Simulation summary

Within r2SCAN, K3PaTa2O9 (P-3m1) is found to have a K 3p electron count per atom (filled states) of 6.0, a band center ε_3p − E_VBM of occupied K states of -11.43 eV, a Pa 6d electron count per atom (filled states) of 1.7, a band center ε_6d − E_VBM of occupied Pa states of -2.92 eV, a Pa 5f electron count per atom (filled states) of 1.5 and a band center ε_5f − E_VBM of occupied Pa states of -1.77 eV.
Within r2SCAN+U, Cd2NpMoO8 (Cmmm) is found to have a Cd 4d electron count per atom (filled states) of 9.9, a band center ε_4d − E_VBM of occupied Cd states of -6.32 eV, a Np 6d electron count per atom (filled states) of 1.6, a band center ε_6d − E_VBM of occupied Np states of -3.69 eV, a Np 5f electron count per atom (filled states) of 3.6 and a band center ε_5f − E_VBM of occupied Np states of -1.70 eV.
Within r2SCAN, Zn₃Au₂Sr (C2/m) is found to have an Au 5d electron count per atom (filled states) of 9.8, an Au 5d-band center vs. E_F (occupied states) of -4.97 eV, a Zn 3d electron count per atom (filled states) of 10 and a Zn 3d-band center vs. E_F (occupied states) of -7.64 eV.
Within r2SCAN, ordered Hf₃In₀.₂₅Al₀.₇₅ (P4/mmm) is found to have a Hf 5d electron count per atom (filled states) of 3.1, a Hf 5d-band center vs. E_F (occupied states) of -1.72 eV, an In 5s electron count per atom (filled states) of 1.0, an In 5s-band center vs. E_F (occupied states) of -6.64 eV, an In 5p electron count per atom (filled states) of 2.4 and an In 5p-band center vs. E_F (occupied states) of -2.79 eV.
Within r2SCAN, Ga₈Ag₃Ca₃ (Immm) is found to have an Ag 4d electron count per atom (filled states) of 9.8, an Ag 4d-band center vs. E_F (occupied states) of -5.21 eV, a Ga 4s electron count per atom (filled states) of 1.2, a Ga 4s-band center vs. E_F (occupied states) of -6.60 eV, a Ga 4p electron count per atom (filled states) of 2.5 and a Ga 4p-band center vs. E_F (occupied states) of -3.07 eV.
PuU₄O₁₀ (R3̄m) was studied in r2SCAN+U, where its Pu 5f electron count per atom (filled states) equals 4.9, its Pu 5f-band center vs. E_F (occupied states) equals -2.23 eV, its O 2p electron count per atom (filled states) equals 4.7 and its O 2p-band center vs. E_F (occupied states) equals -4.42 eV.
Within r2SCAN, MgSnN2 (Pna21) is found to have a Sn 5s electron count per atom (filled states) of 1.0, a band center ε_5s − E_VBM of occupied Sn states of -7.99 eV, a Sn 5p electron count per atom (filled states) of 1.2, a band center ε_5p − E_VBM of occupied Sn states of -3.04 eV, a N 2p electron count per atom (filled states) of 4.6 and a band center ε_2p − E_VBM of occupied N states of -1.95 eV.
Within r2SCAN, CoZr₂As (Amm2) is found to have an As 4p electron count per atom (filled states) of 3.8 and an As 4p-band center vs. E_F (occupied states) of -4.42 eV.
Sn₂Ga₂Mg (P4/mbm) was studied in r2SCAN, where its Sn 5p electron count per atom (filled states) equals 2.4 and its Sn 5p-band center vs. E_F (occupied states) equals -3.25 eV.
Within r2SCAN, Fe4Al3B2 (P4/mmm) is found to have a Fe 3d electron count per atom (filled states) of 7.0, a Fe 3d-band center vs. E_F (occupied states) of -2.11 eV, an Al 3p electron count per atom (filled states) of 2.2, an Al 3p-band center vs. E_F (occupied states) of -4.71 eV, a B 2p electron count per atom (filled states) of 2.7 and a B 2p-band center vs. E_F (occupied states) of -4.55 eV.
Within r2SCAN, Ag5Zn2Al5 (C2/m) is found to have an Ag 4d electron count per atom (filled states) of 9.8, an Ag 4d-band center vs. E_F (occupied states) of -5.78 eV, a Zn 3d electron count per atom (filled states) of 10, a Zn 3d-band center vs. E_F (occupied states) of -8.00 eV, an Al 3p electron count per atom (filled states) of 2.5 and an Al 3p-band center vs. E_F (occupied states) of -4.39 eV.
VYSb₃ (Pbcm) was studied in r2SCAN, where its Sb 5p electron count per atom (filled states) equals 3.5 and its Sb 5p-band center vs. E_F (occupied states) equals -3.00 eV.